Q: What does r2SCAN ΔSCF on r2SCAN+rVV10 geometries give for a surface O atom (bonded to Si, and to W of the adsorbate; accepting an H bond from O; 0.6 Å below the adsorbate-free surface's top heavy atom) beside the adsorbed product of the step O-H* + O-W(NtBu)2(NMe2)* → (O)2W(NtBu)2* + HNMe2 (earlier: W(NtBu)2(NMe2)2 binds at O-H and loses NMe2 as HNMe2) on amorphous SiO2 with 4.1 OH per nm² (coverage 0.69 per nm²) (remark: its lab check passed, but had no case like this; one small patch, and a learned potential made the glass; the surface is metastable, as it has a lower form; the product may have lower forms)?
A: The BE(O 1s) relative to E$_{vac}$ of the surface prior to adsorption (single-line experimental calibration) is 537.50 eV, the E$_{B}$(O 1s) − E$_{B}$(substrate O 1s) is -0.71 eV, the initial-state term of ΔE$_{B}$(O 1s) relative to the substrate line is 0.07 eV and the final-state term of ΔE$_{B}$(O 1s) relative to the substrate peak is -0.78 eV.

Task: estimate the PBEsol ΔSCF on r2SCAN+rVV10 geometries result for an O atom (bonded to H and C, and to Hf of the surface; donating an H bond to F) of intact adsorbed EtOH on F-terminated m-HfO$_{2}$($\bar{1}$11) (18.3 F nm⁻²) (adsorbate coverage of 0.76 per nm²) (remark: its lab check passed, but had no case like this; the surface is metastable, as it has a lower form; a bond of the surface opens).
Answer: BE(O 1s) relative to E$_{vac}$ of the surface prior to adsorption (single-line experimental calibration) 539.73 eV and E$_{B}$(O 1s) − E$_{B}$(substrate O 1s) 1.90 eV

Task: estimate the PBEsol ΔSCF on r2SCAN+rVV10 geometries result for an O atom (bonded to O and Ga of the surface) of adsorbed atomic O on InGaZnO$_{4}$ (amorphous, 6.9 surface OH per nm²) (adsorbate coverage of 0.86 per nm²) (remark: its lab check passed, but had no case like this; one small patch, and a learned potential made the glass; the surface is metastable, as it has a lower form; a bond of the surface opens; less sure, as electrons probably drifted into a level that the hole pulls down).
Answer: BE(O 1s) relative to E$_{vac}$ of the surface prior to adsorption (single-line experimental calibration) 536.35 eV and E$_{B}$(O 1s) − E$_{B}$(substrate O 1s) 1.70 eV

Task: estimate the r2SCAN ΔSCF on r2SCAN+rVV10 geometries result for a surface O atom (bonded to H and 2 Al, and to Mg of the adsorbate; 0.1 Å above the adsorbate-free surface's top heavy atom; one of 2 alike) beside the adsorbed product of the step O-H* + MgCp2 → O-Mg(C5H5)* + CpH on hydroxyl-covered (0001) face of alpha-Al$_{2}$O$_{3}$ bearing 15.3 bridged OH groups per square nanometre (adsorbate coverage of 0.73 per nm²) (remark: its lab check passed, but had no case like this; the product may have lower forms).
Answer: BE(O 1s) relative to E$_{vac}$ of the surface prior to adsorption (single-line experimental calibration) 536.36 eV, E$_{B}$(O 1s) − E$_{B}$(substrate O 1s) 2.12 eV, initial-state term of ΔE$_{B}$(O 1s) relative to the substrate line 1.37 eV and final-state term of ΔE$_{B}$(O 1s) relative to the substrate peak 0.75 eV

Task: estimate the r2SCAN ΔSCF on r2SCAN+rVV10 geometries result for a surface O atom (bonded to 3 Zr, and to Zr of the adsorbate; 0.8 Å below the adsorbate-free surface's top heavy atom) beside the adsorbed product of the step O-H* + ZrCp(NMe2)3 → O-Zr(C5H5)(NMe2)2* + HNMe2 on hydroxylated monoclinic ZrO$_{2}$($\bar{1}$11) surface (4.5 bridging OH/nm²) (adsorbate coverage of 0.75 per nm²) (remark: its lab check passed, but had no case like this; the product may have lower forms).
Answer: BE(O 1s) relative to E$_{vac}$ of the surface prior to adsorption (single-line experimental calibration) 534.59 eV, E$_{B}$(O 1s) − E$_{B}$(substrate O 1s) -0.07 eV, initial-state term of ΔE$_{B}$(O 1s) relative to the substrate line 0.02 eV and final-state term of ΔE$_{B}$(O 1s) relative to the substrate peak -0.09 eV